compound	symmetry	case	method	remark	result
Ni8Sb	I4/mmm	neutral vacancy on the Ni sublattice (VNi) (next to 11 Ni and 1 Sb), supercell of 27 atoms	PBEsol+DMFT	-	largest lasting moment of a d shell in the paramagnet 0.310 μB; largest instantaneous moment of a d shell 1.038 μB
TiSe	Pnma	(110)-oriented surface, thickness t = 6.0 Å	LDA	doubtful: it includes the strain energy of another functional's geometry	surface energy 1.4 J/m2
Al3AuIr2Zr3	P-62m	-	r2SCAN	-	formation energy -0.9 eV/atom
Pd4LaCa3	P4/mmm	-	mTASK	-	density of states within about 0.4 eV of the Fermi level 0.283 states/eV per atom
IrCs2FCl5	I4mm	(100)-oriented surface, thickness t = 7.1 Å	HSE03	-	largest spin moment on one atom 0.583 μB
CaAg2SnGe	Cmcm	-	PET-OMat-S (machine-learned potential)	-	shear modulus (Hill average) 16.01 GPa; Young's modulus (Hill average) 43.81 GPa; highest zone-centre vibration of the computed cell 214.3 cm⁻¹; energy of mixing from CaAg2Ge2 and CaAg2Sn2 in the I4/mmm structure 12.14 meV/atom; Poisson's ratio (Hill average) 0.368; longitudinal speed of sound in a polycrystal 3.463 km/s
Al3B3As4Sb2	P3m1	P substituting for As (site 2 of 4), 1 in 12	r2SCAN	-	substitution energy 0.1 eV
Ge2SbPTe6	Pm	-	LDA	doubtful: it includes the strain energy of another functional's geometry	energy of mixing from GeSbTe3 and GePTe3 in the P21/m structure 9.665 meV/atom
SnSc3CN	P-3m1	-	r2SCAN	-	lattice constant a 3.296 Å; lattice constant c 20.25 Å
NiPt2Te6	P-31m	-	vdW-DF-cx	-	density of states within about 0.4 eV of the Fermi level 0.461 states/eV per atom
Nb2WCo9	R3m	-	PBEsol	-	density of states within about 0.4 eV of the Fermi level 0.959 states/eV per atom
AuK5P2	R-3m	-	mBEEF	-	electron effective mass 0.84 m_e
NiAs-type CuSn	-	As-for-Cu substitution (AsCu), dopant: As, 12.5%	r2SCAN	-	density of states within about 0.4 eV of the Fermi level 0.358 states/eV per atom
Pb3La5Sb	P63/mcm	-	r2SCAN+SOC	-	density of states within about 0.4 eV of the Fermi level 0.727 states/eV per atom
Ir2NiO6	P42/mnm	(101) surface, 8.0 Å film	PBEsol	-	surface energy 2.3 J/m2
TiZrHf2Se8	C2/m	-	r2SCAN+D3(BJ)	-	volume 25 Å³/atom
Al6P4AsSb	Pm	-	r2SCAN	-	computed widest gap near the Fermi level 0.943 eV; computed gap between filled and empty levels 0.943 eV
Ca2ZnGa4Al3	P-4m2	neutral Ga vacancy (site 3 of 3), 30-atom cell, from the pure elements	r2SCAN	-	formation energy 1.6 eV
Ca3SiO	Imma	C-for-O substitution (CO), on 1 of 6 sublattice sites	HSE06	doubtful: it includes the strain energy of another functional's geometry	substitution energy 8.6 eV
Sn4Ni15Sb	P4/mmm	-	r2SCAN	doubtful: the average over energy may be far from the value at the Fermi level itself, and can even change the other way	density of states within about 0.4 eV of the Fermi level 0.636 states/eV per atom
GaSeF	Pnnm	nanosheet, layer count 1	HSE06+D3	-	electron affinity 4.2 eV
RuRh8	I4/mmm	(100) surface, 4.0 Å film	HSE06	doubtful: it includes the strain energy of another functional's geometry	surface energy 2.4 J/m2
PtRh2LaB	P4/mmm	neutral N interstitial (N_i), supercell of 30 atoms	r2SCAN	-	density of states within about 0.4 eV of the Fermi level 0.266 states/eV per atom
AlCuPt2	Pmmm	neutral vacancy on the Al sublattice (VAl), 32-atom cell, chemical potentials of the pure elements	PET-OMAD-S (machine-learned potential)	-	formation energy 3.1 eV
Pd3Pt5	P4/mmm	(110)-oriented surface, thickness t = 9.8 Å	HSEsol	doubtful: it includes the strain energy of another functional's geometry	surface energy 2.1 J/m2
Na2NiSnO4	P2/m	-	r2SCANh	-	computed widest gap near the Fermi level 2.935 eV; computed gap between filled and empty levels 2.935 eV; largest spin moment on one atom 1.698 μB
Al7Ni4Co3	Pm	neutral vacancy on the Co sublattice (VCo) (site 2 of 3), supercell of 28 atoms	r2SCAN+rVV10	-	density of states within about 0.4 eV of the Fermi level 0.491 states/eV per atom
MoBa3O6	C2/m	(010)-oriented surface, thickness t = 6.0 Å	r2SCAN	-	electron affinity 1.4 eV
D022 VAl3	I4/mmm	-	LDA	-	density of states within about 0.4 eV of the Fermi level 0.302 states/eV per atom
SnZr2	Pnma	-	PBEsol	-	density of states within about 0.4 eV of the Fermi level 0.867 states/eV per atom
InPt	Pm-3m	-	PBEsol	-	volume 17 Å³/atom
GaIn2N3	P-4m2	Si-for-In substitution (SiIn) (site 3 of 3), on 1 of 16 sublattice sites	r2SCAN	-	lattice constant a 3.387 Å; lattice constant c 14.47 Å; mean distance from the doped site to its 4 nearest neighbours 1.792 Å; change in volume per atom -1.800 %